At the HSE06 level, the point defect V_Si[0] in HfSi2Ta3 in Fmm2 (calculated in a cell of 36 atoms) shows an electronic density of states near the Fermi level (within about 0.4 eV) of 0.487 states/eV per atom.

At the HSE06 level, the point defect P_N (next to 6 Zr) in ordered Hf0.25Zr0.75N in P4/mmm (1 out of 16) shows an electronic density of states near the Fermi level (within about 0.4 eV) of 0.289 states/eV per atom.

According to HSE06, the point defect Zr_Nb in Hf2NbSb in P4/mmm (1 out of 8) has an electronic density of states near the Fermi level (within about 0.4 eV) of 0.508 states/eV per atom.

At the r2SCAN+D3(BJ) level, the point defect Nb_Ta[0] (site 4 of 4) in Nb5Ta8 in P-1 (calculated in a cell of 26 atoms) shows an electronic density of states near the Fermi level (within about 0.4 eV) of 1.259 states/eV per atom.

At the HSE06 level, Cr substituting for Zr (8-fold site) in Mn5Si3-type Zr5Si3 in P63/mcm (5% Cr) shows an electronic density of states near the Fermi level (within about 0.4 eV) of 0.418 states/eV per atom.

According to PBEsol, the point defect N_i[0] in InMg14Sn in P4/mmm (calculated in a cell of 32 atoms) has an electronic density of states near the Fermi level (within about 0.4 eV) of 0.405 states/eV per atom.

According to PBEsol, a neutral Ni-on-Si antisite in Mg2Ni3Si in R-3m (24-atom cell) has an electronic density of states near the Fermi level (within about 0.4 eV) of 0.625 states/eV per atom.

According to r2SCAN+rVV10, the point defect Fe_Cu in CuRhSe4 in P2/m (1 out of 4) has an electronic density of states near the Fermi level (within about 0.4 eV) of 0.239 states/eV per atom, a spin polarisation in the vicinity of the Fermi level of -10.31 %, a total magnetic moment per cell of 2.941 μ_B and a largest single-site spin moment (m_max) of 2.973 μ_B.

At the optB88-vdW level, lead(IV) oxide (PbO2) in Pnma (remark: doubtful: the average over energy may be far from the value at the Fermi level itself, and can even change the other way) shows an electronic density of states near the Fermi level (within about 0.4 eV) of 0.573 states/eV per atom.

According to BEEF-vdW, Ba2In3MgPd4 in P-4m2 has an electronic density of states near the Fermi level (within about 0.4 eV) of 0.533 states/eV per atom.

At the r2SCAN level, Ni substituting for Au (14-fold site) in Mg2Au3Ag3 in Immm (1 in 12) shows an electronic density of states near the Fermi level (within about 0.4 eV) of 0.288 states/eV per atom.

At the HSE06 level, the point defect Sn_i[0] in In3Sn5 in Pmmm (calculated in a cell of 32 atoms) shows an electronic density of states near the Fermi level (within about 0.4 eV) of 0.451 states/eV per atom.

At the HSE06 level, a neutral Ge vacancy in Si4GeSn3 in Pmm2 (32-atom cell) shows an electronic density of states near the Fermi level (within about 0.4 eV) of 0.167 states/eV per atom.

At the vdW-DF3-opt1 level, the point defect O_C (site 1 of 2) in C4Hf8N in R-3m (1 out of 8) shows an electronic density of states near the Fermi level (within about 0.4 eV) of 0.364 states/eV per atom.

According to AM05, a neutral Ni vacancy (site 1 of 2) in CuNi2GeO6 in R3 (40-atom cell) has an electronic density of states near the Fermi level (within about 0.4 eV) of 0.556 states/eV per atom and a largest single-site spin moment (m_max) of 1.256 μ_B.

At the r2SCAN level, the point defect F_N in BiLa7N2Sb2 in I4/mmm (x_F = 25%) shows an electronic density of states near the Fermi level (within about 0.4 eV) of 0.847 states/eV per atom.